C₁₆H₁₀Fe₄O₁₂S₄ [#2]; r2SCAN+rVV10; energy above the ground-state hull 272 meV per atom; cohesive energy 5.15 eV/atom; crystallographic density Dx 2.01 g/cc
AgCsF₆Sn [#149]; DFT-r2SCAN; conduction-band density-of-states effective mass 0.67 m0; effective density of states in the conduction band at 300 K 1.4e+19 cm^-3; energy offset of the second conduction band from the first 3.36 eV; m*_DOS,h 43 m0; effective density of states in the valence band at 300 K 7e+21 cm^-3; energy spacing of the two uppermost valence bands 0.00 eV